Calculated properties

r²SCAN+rVV10 predicts that the etch step (*O)3SiCl + HF(g) + HF(g) → (*O)3SiF + HCl(g) + HF(g) (HF replacing Cl, with a second HF as the proton's relay) on (101) face of low cristobalite (SiO2) bearing 4.9 Cl atoms per nm² (1.63 nm² cell) (remark: charges from the smooth valence density) has an AIM atomic charge of the reacting Si at the TS geometry of 3.20 e and an AIM atomic charge of the reacting Cl at the TS geometry of -0.65 e.
r²SCAN+rVV10 gives the etch step (*N)2(*NH)SiF + HF(g) + HF(g) → (*N)2SiF2···*NH2 + HF(g) (HF adding across the Si-N back bond (to *NH), with a second HF as the proton's relay) on β-Si3N4(0001) with 6.0 F and 6.0 NH per nm² (1.50 nm² cell) (remark: charges from the smooth valence density) an AIM atomic charge of the reacting Si at the TS geometry of 3.14 e and an AIM atomic charge of the reacting N at the TS geometry of -1.84 e.